Computed values

[PBEsol] N5Sc3Y2 in C2/m, C_N (next to 3 Sc and 3 Y), 1 in 15: a-axis length = 10.87 angstrom, cell length b = 3.287 angstrom, c-axis length = 8.081 angstrom, mean distance between the dopant and its 6 nearest neighbours = 2.360 angstrom, relative change in volume per atom = 0.737 %
[r2SCAN] Sc5Al2N7 in C2/m: a-axis length = 10.28 angstrom, cell length b = 3.095 angstrom, c-axis length = 9.401 angstrom, β (conventional cell) = 96.38 °